1. aqueous [Te(OH)₆] complex, S = 0 state in an octahedral environment: ωB97M-V/SMD//B3LYP-D4 with 12 explicit outer waters mean total intrinsic atomic orbital charge on the outer waters 0.20 e
2. PH₃/NiSi(010) (Ni/Si-terminated, axis convention b < a < c): optB88-vdW//rev-vdW-DF2 (remark: the same calculation in rev-vdW-DF2 missed its lab check) adsorption energy (negative if bound) -1.01 eV
3. dried amorphous SiO₂ surface with strained, exposed Si and a free OH density of 1.4 nm⁻², Cl atom (in BCl2; bonded to B; one of 2 alike) of reacted BCl3 (split into BCl2 (on O) and Cl (on Si)), coverage = 0.69/nm2: PBEsol ΔSCF on r2SCAN+rVV10 geometries (remark: its lab check passed, but had no case like this; one small patch, and a learned potential made the glass; the surface is metastable, as it has a lower form; other products may be lower) core-level Cl 2p3/2 binding energy (from the vacuum level of the adsorbate-free surface, calibrated to one measured line) 206.00 eV
4. clean ruthenium (0001) surface, MoO2Cl2 adsorbed on a full inhibitor layer of (dimethylamino)trimethylsilane (bound by SiMe3(NMe2) → SiC5H14N* + ½ H2; 1.9 per nm²), cell footprint 1.57 nm², gas pressure set to 10 Pa: transition-state theory on optB88-vdW//r2SCAN+rVV10 (remark: not checked against measurements; it binds more strongly between the inhibitors; with estimated vibrations) log10 of the equilibrium fractional coverage by the intact molecule, ignoring reactions (400 °C) -6.9
5. rhombohedral indium gallium zinc oxide [No. 160], gadolinium substitutional on indium (Gd_In): DD-RSH-CAM (remark: the carriers may be the host's own; a charge may not be stable) highest stable charge 2 e
6. HfSiO4 [I41/amd], Al on Si's site: HSE06 hybrid DFT (remark: not checked against measurements) zero phonon line (electron capture at charge 0) 6.52 eV, relaxation energy (electron capture at charge 0) 1.34 eV, mean phonon energy (electron capture at charge 0) 61 meV, lower bound on the Huang Rhys factor (electron capture at charge 0) 22.0, classical barrier to nonradiative capture (electron capture at charge 0) 5.02 eV, emission peak if radiative (electron capture at charge 0) 5.18 eV
7. tetragonal P42/nmc HfO₂ with Sn substituting 6.25% of the cations, fully relaxed, single Hf₃₀Sn₂O₆₄ SQS: r2SCAN+rVV10 effective coordination number of Sn 5.6, mean bond length of Sn 2.054 Å, effective coordination number of Hf 6.4, mean bond length of Hf 2.129 Å, effective coordination number of O 3.2, mean bond length of O 2.125 Å
8. anatase cell of 8 TiO₂ units in which gallium replaces 4 of the titanium atoms and 2 oxygen atoms are missing, lowest-energy configuration found, zero stress, space group P1, axes of the ideal anatase cell with a ≤ b: DFT (PBEsol) (remark: not checked against measurements; the anatase cell is probably only metastable; the anatase cell is partly reconstructed; an anion lies between two sites, so this means little; includes local shifts around the defects) mean polar displacement of Ti along a 0.028 Å, mean polar displacement of Ti along b 0.058 Å, mean polar displacement of Ti along c 0.127 Å, ionic polarization from formal charges 23.4 μC/cm²
9. TiP2 [Pnma], r2SCAN structure, axes b < a < c: LAK mean Fermi velocity 4.23 ×10⁵ m/s
10. gaseous WOBr2⁻, doublet, anion of: dibromooxotungsten: ωB97X-D3(BJ) Hirshfeld charge on the W atom 0.04 e, Hirshfeld charge on the O atom -0.39 e, Hirshfeld charge on each Br atom -0.32 e, Hirshfeld spin population on the W atom 0.89, Hirshfeld spin population on the O atom -0.02, Hirshfeld spin population on each Br atom 0.07
11. aqueous-phase ring-opening Si–O cleavage by H₃PO₄ at the Si(OH)₂-O linkage of Si(OH)₂O(SiH₂O)₂ (a cluster model of strained SiO₂), 3 additional explicit water molecules, 1 M etchant, associative mechanism: ωB97M-V/SMD//B3LYP-D4 (remark: this method missed its lab check) electronic energy of the reactant complex relative to the separated reactants -51.2 kJ/mol, electronic energy of the first transition state relative to the separated reactants (Si-O forms) -8.1 kJ/mol, electronic energy of the first intermediate relative to the separated reactants (adduct) -24.2 kJ/mol, electronic energy of the second transition state relative to the separated reactants (H transfer) -10.6 kJ/mol, electronic energy of the second intermediate relative to the separated reactants (adduct) -25.6 kJ/mol, electronic energy of the third transition state relative to the separated reactants (Si-O breaks and 2 H transfers) 14.7 kJ/mol
12. reaction SiI* + H* → HI* + Si* on Si-terminated ZrSi2(021) (axes c < a < b): rev-vdW-DF2 (remark: not checked against measurements) reaction energy (each species adsorbed separately) 1.42 eV
13. an isolated pair of neutral Hf and Re atoms, lowest electronic state found, relative to the separate atoms: scalar-relativistic r2SCAN (remark: not checked against measurements) interaction energy (1 Å apart) 258.6 eV
14. rutile-phase TiO₂ doped substitutionally with 1 Y in place of Ti and interstitially with 1 H per 16 formula units, lowest-energy arrangement identified, zero stress, space group P1, ideal rutile cell setting with a ≤ b: r2SCAN+rVV10 (remark: not checked against measurements; the rutile cell can't hold a distortion that may lower it; undoped rutile TiO2 comes out much too soft; includes local shifts around the defects) mean polar displacement of Ti along a 0.020 Å, mean polar displacement of Ti along b 0.016 Å, mean polar displacement of Ti along c 0.026 Å
15. the asymmetric 61.9° grain boundary (1 -5 5)/(-7 -1 1) (Σ17) in fluorite PtAl2: PBEsol + Landauer transport (remark: the same calculation in r2SCAN missed its lab check on pure metals' clean boundaries; may depend on the cell's size; a form of nearly equal energy has another resistance; may not be converged) specific resistance 1.25 fΩ m², mean electron reflection probability (incident from the (1 -5 5) grain) 52.5 %, mean electron reflection probability (incident from the (-7 -1 1) grain) 54.2 %, Landauer conductance per area 0.4256 ×10¹⁵ S/m²
16. gas-phase reaction Sn(OiPr)4 → SnH(OiPr)3 + Me2CO: r2SCAN-D4//PBE0-D3(BJ) (remark: not checked against measurements) activation enthalpy at 298 K (one step) 160.2 kJ/mol